Computed values

Task: estimate the HSE06 ΔSCF on r2SCAN+rVV10 geometries result for a surface Hf atom (bonded to 4 O and 2 F, and to Cl of the adsorbate; 0.9 Å below the adsorbate-free surface's top heavy atom) beside reacted HCl (split into Cl (on Hf) and H (on O)) on fluorinated monoclinic HfO2(001), with 7.6 bridging F per nm² (coverage 0.95 per nm²) (remark: its lab check passed, but had no case like this; one of several forms of this termination; the surface is metastable, as it has a lower form; other products may be lower; less sure for a transition metal in a compound).
Answer: Hf 4f7/2 binding energy shift relative to the substrate peak 0.52 eV